First-principles data

ScOF (space group Pmn21)
functional: r2SCAN
calculated band gap Eg: 5.0 eV

monoclinic ordered Cs₀.₅K₀.₅Sn (space group C2/c, #15)
functional: r2SCAN+rVV10
magnetic moment: 0.0 μB per atom

triclinic W₄RbS₈ (space group P1̄, #2)
functional: r2SCAN+rVV10
rms electron velocity at the Fermi level: 4.43 10⁵ m/s
electron mean free path–resistivity product λρ_0: 89.2 10⁻¹⁶ Ω m²
Drude plasma energy (maximum over directions): 2.70 eV
maximum-to-median ratio of the three principal plasma frequencies: 7.1

MS2-LiB (space group P6₃/mmc, #194)
functional: r2SCAN
cell volume per atom: 12 Å³/atom